Simulation summary

| crystal | system | theory | remark | stable charge with the Fermi level at the VBM of amorphous InGa3Zn2O8 [e] | stable charge with the Fermi level at the CBM of amorphous InGa3Zn2O8 [e] |
|---|---|---|---|---|---|
| O vacancy plus added H and F near the interface between amorphous HfO2 and the amorphous InGa3Zn2O8 beneath it | 0.7 Å from interface 1 on the amorphous InGa3Zn2O8 side | TASK | one site in one model; shallow levels aren't counted; the passivant doesn't stay bonded at the defect | 2 | 0.00 |
| missing gallium atom with added H near the interface of amorphous Al2O3 on amorphous InGa3Zn2O8 | 2.2 Å from interface 1 on the amorphous InGa3Zn2O8 side | TASK | one site in one model; shallow levels aren't counted; the defect moves or rebonds away from this site | 2 | -2 |